At the r2SCAN+rVV10 level, the reaction ZrCl4 → ZrCl3* + Cl* at a full inhibitor layer of butanethiol (bound by BuSH → C4H9S* + ½ H2; 5.6 per nm²), less one molecule per cell, on clean TiN (100) facet (lateral cell area: 1.78 nm²) (remark: an unconfirmed saddle; the inhibitors move aside, over an unknown barrier; the reference layer relaxed to a lower form) shows a reacting Zr···Cl separation at the transition state of 3.20 Å, a reacting Zr···Ti separation at the transition state of 3.04 Å and a reacting Cl···Ti separation at the transition state of 3.57 Å.